formula & symmetry & system & functional & remark & result \\
\hline
spinel TiS$_2$ & - & under +3.38% shear between [001] and [110] & DFT (r2SCAN) & - & average nearest-neighbor distance 2.424 Å; shortest Ti–X distance (X in the first shell) 2.417 Å; d$_{max}$ from Ti to its first coordination shell 2.439 Å \\
CH$_6$N$_4$O$_4$ & P2$_1$/c, monoclinic & - & r²SCAN+D4 & doubtful & effective mass of electrons 5.67 m_e \\
MnV2S2Se2 & C2/m & spins parallel & MGGAC & - & calculated band-gap energy 0.00 eV \\
Ta$_2$AlC MAX phase & P6$_3$/mmc, hexagonal & - & r²SCAN+SOC & - & cell volume per atom 14.2 Å³/atom \\
Pb$_2$CdI$_6$ & P$\bar{3}$1m, trigonal & - & GLLB-SC & - & hole conductivity effective mass (directional harmonic mean) 0.721 m_e \\
tialite (Al$_2$TiO$_5$) & - & -2.4% (001) biaxial strain & DFT-PBEsol & - & hole conductivity effective mass (directional harmonic mean) 1.173 m_e; elastic strain energy 15.29 meV per atom; average of the two in-plane principal stresses (tension taken as positive) -9.969 GPa \\
TiZnGa & P6$_3$/mmc, hexagonal & - & DFT (r2SCAN) & - & electronic DOS in a window of about ±0.2 eV centered on the Fermi energy 0.373 states/eV per atom \\
ordered Sr$_{0.5}$Ca$_{0.5}$O & P$\bar{3}$m1, trigonal & P$\bar{3}$m1 configuration, 12% heteroatomic pairs & DFT (r2SCAN) & - & cell volume per atom 15.3 Å³/atom \\